Calculations on the reaction Mo(CO)6 → Mo(CO)5* + CO* at a full inhibitor layer of thiophene (bound by thiophene → C4H4S*; 2.7 per nm²) on pristine W(110) (A = 1.48 nm² per cell) with optB88-vdW//r2SCAN+rVV10 (remark: not checked against measurements; other bonds change too) yield an energy change of reaction from isolated reactants to adsorbed products of -2.82 eV. Calculations on the reaction [C6H5O]* + MoO2Cl2 → Cl* + [C6H5O]MoO2Cl at a full inhibitor layer of phenol (bound by phenol + OH* → C6H5O* + H2O; 3.6 per nm²) on amorphous Al2O3 with 7.2×10¹⁴ OH/cm² (A = 1.11 nm² per cell) with optB88-vdW//r2SCAN+rVV10 (remark: not checked against measurements; one patch of a glass that a learned potential made; the slab has a lower form) yield a net reaction energy with reactants and products at infinite separation of 0.68 eV. With HSE06-D3(BJ)//r2SCAN+rVV10, we obtain for the etch step (*O)(*Si)(*SiH)SiH + F2(g) → (*O)(*Si)SiHF + *SiHF (F2 breaking the Si-Si dimer bond; O inserted in one of its back bonds) on Si(100)-(2×1), with one H on each dimer atom (1.18 nm² cell) (remark: not checked against measurements) an energy of reaction, separated reactants to product of -8.19 eV and a ΔE_rxn (separated reactants → product, most favourable site found) of -8.26 eV. With rev-vdW-DF2//r2SCAN+rVV10, we obtain for the reaction AlCl3 → AlCl2* + Cl* at a full inhibitor layer of (dimethylamino)trimethylsilane (bound by SiMe3(NMe2) → SiC5H14N* + ½ H2; 1.9 per nm²) on pristine Ru(0001) (A = 1.57 nm² per cell) (remark: not checked against measurements; the inhibitors move aside, over an unknown barrier) an energy change of reaction from isolated reactants to adsorbed products of -1.85 eV. Calculations on the dissociation of adsorbed TiNBr3 into adsorbed TiBr3 and adsorbed N on the N/Ti-terminated (100) surface of TiN with optB88-vdW//rev-vdW-DF2 (remark: this method puts whole depositions too far uphill) yield a ΔE_rxn (species adsorbed separately) of 2.58 eV. Calculations on the reaction Si-O + HF → Si-F + H-O of one molecule with one Si-O bond in P-doped silica glass (PSG, atomic P/Si = 1/8, Si32P4O74 supercell) (attack at the Si of one SiO4 unit, 1.61 Å bond taken as typical, leaving O shared by 2 Si with a bridging angle of 162°) with r2SCAN+rVV10 (remark: this method missed its lab check on reaction energies; the glass is a bond-switching model) yield a net reaction energy E_rxn (reference: molecule in vacuum and empty glass matrix, negative values favorable) of -0.29 eV. With r2SCAN+rVV10//rev-vdW-DF2, we obtain for the reaction Ir(EtCp)(chd)* + O* → Ir(cyclo[CH2CHCHCHCHCH])(EtCp)* + OH* on Ir(111) (chd: 1,3-cyclohexadiene) (remark: this method puts whole depositions too far uphill) a ΔE_rxn (species adsorbed separately) of -2.65 eV. With r2SCAN+rVV10, we obtain for the reaction H2 → H* + H* on pristine Pt(111) (A = 1.07 nm² per cell) (remark: not checked against measurements; its electronic state is in doubt) an energy change of reaction from isolated reactants to adsorbed products of -1.05 eV. With rev-vdW-DF2 on r2SCAN+rVV10 geometries, we obtain for the reaction Al-N + NH3 → Al-NH2 + H-N of one molecule with one Al-N bond in amorphous AlN (at one 1.9 Å bond picked as typical, with the attacked Al bonded to 4 N, and the leaving N to 4 Al at angles of 112°, 116° and 121° to the bond) (remark: the same calculation in r2SCAN+rVV10 missed its lab check on reaction energies; a learned potential made the glass; other bonds change too; the search is unsure in glasses with a metal; the attacked bond doesn't fully break) a net reaction energy E_rxn (reference: molecule in vacuum and empty glass matrix, negative values favorable) of 1.86 eV. Calculations on the reaction CH2CHCHCO* + O* → CHCHCHCO* + OH* on Rh(211) with optB88-vdW//rev-vdW-DF2 (remark: not checked against measurements) yield a ΔE_rxn (species adsorbed separately) of -0.16 eV. Calculations on the reaction Cu(C2H5)* + H* → Cu* + C2H6* on Cu(111) with r2SCAN+rVV10//rev-vdW-DF2 (remark: this method puts whole depositions too far uphill) yield a ΔE_rxn (species adsorbed separately) of -0.42 eV. Calculations on the reaction HfCp(NMe2)3 → Hf(NMe2)3* + C5H5* (HfCp(NMe2)3 = (cyclopentadienyl)tris(dimethylamido)hafnium) on clean TiSi2(001) with the C54 structure (A = 1.57 nm² per cell) with rev-vdW-DF2//r2SCAN+rVV10 (remark: not checked against measurements; other bonds change too; the slab has a lower form) yield an energy change of reaction from isolated reactants to adsorbed products of -2.31 eV. Calculations on the step SiCl* + H* → HCl* + Si* on the (111) facet of Ni with rev-vdW-DF2 (remark: not checked against measurements) yield a ΔE_rxn (species adsorbed separately) of 1.71 eV. Calculations on the reaction Mo(N(CH3)2)3(NH2)* → Mo(N(CH3)2)3* + NH2* on Mo/N-terminated β-Mo2N(001) with RPBE//rev-vdW-DF2 (remark: this method puts whole depositions too far uphill) yield a ΔE_rxn (species adsorbed separately) of -0.63 eV. Calculations on the reaction Ti(NMe2)4 → C8H23N4Ti* + H* (by C-H scission; Ti(NMe2)4 = tetrakis(dimethylamido)titanium) on pristine Co(0001) (A = 0.84 nm² per cell) with r2SCAN+rVV10 (remark: not checked against measurements) yield an energy change of reaction from isolated reactants to adsorbed products of -2.56 eV. With RPBE//rev-vdW-DF2, we obtain for MoOCl4* → MoCl4* + O* on the Si-terminated tetragonal MoSi2(112) surface (remark: this method puts whole depositions too far uphill; the surface itself rearranges) a ΔE_rxn (species adsorbed separately) of -0.08 eV. Calculations on cyclo[CCHCHCHCHCH]* → cyclo[CCCHCHCHCH]* + H* on Mo(321) with r2SCAN+rVV10//rev-vdW-DF2 (remark: not checked against measurements) yield a ΔE_rxn (species adsorbed separately) of -0.66 eV. With optB88-vdW//rev-vdW-DF2, we obtain for the reaction Al(CH3)(Cp)* → Al(Cp)* + CH3* on Al-terminated γ-TiAl(110) (remark: this method puts whole depositions too far uphill) a ΔE_rxn (species adsorbed separately) of 0.02 eV. With rev-vdW-DF2//r2SCAN+rVV10, we obtain for the etch step (*Si)GeH3 + H(g) → *Si• + GeH4(g) (H• breaking the last Ge-Si back bond, from the Ge side; once the site has reacted with 2 H2) on Si0.5Ge0.5(100)-(2×1), with one H on each dimer atom (at a site where one Ge atom starts bonded to H at 1.53, H at 1.53, H at 1.54, Si at 2.39 Å, 1.22 nm² cell) (remark: not checked against measurements; one random arrangement of the alloy) a reaction energy ΔE = E(separated products) − E(separated reactants) of -1.31 eV, an energy of the adsorbed product state with respect to the separated reactants of -1.56 eV and a desorption energy of the volatile product of 0.25 eV. With r2SCAN+rVV10//rev-vdW-DF2, we obtain for the surface reaction Al(CH3)I2_ads → AlI2_ads + CH3_ads at the Al-terminated (001) surface of θ-CuAl2 (remark: this method puts whole depositions too far uphill) a ΔE_rxn (species adsorbed separately) of 0.12 eV. Calculations on the reaction NH3* → NH2* + H* on Si-terminated ZrSi2(021) (axes c < a < b) with optB88-vdW//rev-vdW-DF2 (remark: not checked against measurements) yield a ΔE_rxn (species adsorbed separately) of -1.07 eV. With r2SCAN+rVV10, we obtain for the reaction [C6H6N]* + MoO2Cl2 → Cl* + [C6H6N]MoO2Cl at a full inhibitor layer of aniline (bound by aniline + OH* → C6H6N* + H2O; 3.9 per nm²), less one molecule per cell, on amorphous Ta2O5 with 4.7 OH per nm² (1.27 nm² cell) (remark: not checked against measurements; in the adsorbed product the ligand only bridges to the surface; one patch of a glass that a learned potential made; the slab has a lower form) an energy change of reaction from isolated reactants to adsorbed products of -0.54 eV. Calculations on the reaction Si-N + NH3 → Si-NH2 + H-N of one molecule with one Si-N bond in silicon-rich hydrogenated amorphous silicon nitride (SiN:H) with 13% H (modelled as Si52N56H16) (mean over 3 typical bonds) with r2SCAN+rVV10 (remark: this method missed its lab check on reaction energies; the glass is a bond-switching model; many such bonds gave no path; at some sites the attacked bond doesn't fully break; at some sites it includes a lasting rearrangement of the glass) yield a net reaction energy E_rxn (reference: molecule in vacuum and empty glass matrix, negative values favorable) of 1.59 eV. Calculations on the etch step (*N)2SiF2 + F2(g) → (*N)SiF3 + *NF (F2 breaking the Si-N back bond; once the site has reacted with 1 HF; the site also has a dative bond to *NH2) on β-Si3N4(0001) with 6.0 NH2 and 6.0 NH per nm² (1.50 nm² cell) with rev-vdW-DF2//r2SCAN+rVV10 (remark: not checked against measurements) yield an energy of reaction, separated reactants to product of -3.10 eV. With r2SCAN+rVV10//rev-vdW-DF2, we obtain for the elementary step SiH4* + Cl* ⟶ SiH3* + HCl* on Ni-terminated δ-phase Ni2Si(100) (axes b < a < c) (remark: not checked against measurements) a ΔE_rxn (species adsorbed separately) of 0.63 eV. Calculations on the reaction cyclo[CCCH2CCCHCHCH]* → CH2CCCHCHCHCC* on Al/Ir-terminated IrAl(110) with RPBE//rev-vdW-DF2 (remark: not checked against measurements) yield a ΔE_rxn (species adsorbed separately) of 0.03 eV. With r2SCAN on r2SCAN+rVV10 geometries, we obtain for the reaction Si-N + H2O → Si-OH + H-N of one molecule with one Si-N bond in non-crystalline SiCN hydrogenated to 21 at.% H (cell formula Si46N32C26H28) (at one 1.79 Å bond picked for a low transition state and for a low product, with the attacked Si bonded to 1 H and 3 N, and the leaving N to 3 Si at angles of 89° and 120° to the bond) (remark: the same calculation in r2SCAN+rVV10 missed its lab check on reaction energies; the glass is a bond-switching model; this glass's gap and easiest reactions may be those of defects) a net reaction energy E_rxn (reference: molecule in vacuum and empty glass matrix, negative values favorable) of -1.57 eV. With RPBE//rev-vdW-DF2, we obtain for the reaction cyclo[C(CH2CH3)CH2CH2CH2CH]* → cyclo[C(CH2CH3)CH2CH2CHCH]* + H* on Ni/Si-terminated NiSi(111) (remark: not checked against measurements) a ΔE_rxn (species adsorbed separately) of -0.52 eV. Calculations on the reaction GeH3* + H* → GeH2* + H2(g) (elimination from an adsorbed fragment; the group's H leaves with the other site's H) at neighbouring atoms of two dimers in one row (Ge-GeH3 and Ge-H) on H-terminated Ge(001)-(2×1) except at the reaction site (A = 2.56 nm² per surface cell) with HSE06-D3(BJ)//r2SCAN+rVV10 (remark: not checked against measurements) yield a reaction energy to the separated products of 0.96 eV and a surface reaction energy excluding product desorption of 2.21 eV. With RPBE//rev-vdW-DF2, we obtain for surface decomposition of COH* to CO* + H* on the Si termination of NiSi2(111) (remark: not checked against measurements) a ΔE_rxn (species adsorbed separately) of -0.81 eV. Calculations on the reaction WCl5 → WCl4* + Cl* on amorphous HfO2 with 6.7×10¹⁴ OH/cm² (A = 1.19 nm² per cell) with rev-vdW-DF2//r2SCAN+rVV10 (remark: not checked against measurements; one patch of a glass that a learned potential made; other bonds change too) yield an energy change of reaction from isolated reactants to adsorbed products of -3.05 eV. With HSE06-D3(BJ)//r2SCAN+rVV10, we obtain for the reaction O-H* + Mo(NtBu)2(NMe2)2 → O-Mo(NtBu)2(NMe2)* + HNMe2 (Mo(NtBu)2(NMe2)2 = bis(tert-butylimido)bis(dimethylamido)molybdenum) on hydroxylated m-ZrO2(-111), bridging OH coverage 4.5 nm⁻² (A = 1.33 nm² per cell) (remark: not checked against measurements) an energy change of reaction from isolated reactants to adsorbed products of -1.64 eV, a net reaction energy with reactants and products at infinite separation of -1.56 eV and an E_des of the gaseous product of 0.08 eV.